Computed values

Task: estimate the r²SCAN result for Bi₂MgPtO₆ in P2₁/c.
Answer: electron effective mass m* 0.80 m_0

Q: What does r2SCAN+rVV10 give for KCrAs₂OSe₆ in C2?
A: The electron effective mass m* is 0.78 m_0.

Q: What does r²SCAN give for ordered FeSe₁.₅S₀.₅ in Pm?
A: The electron effective mass m* is 2.00 m_0.

Task: estimate the r²SCAN result for BaBi6O4(PO4)4 in P-1.
Answer: electron effective mass m* 1.40 m_0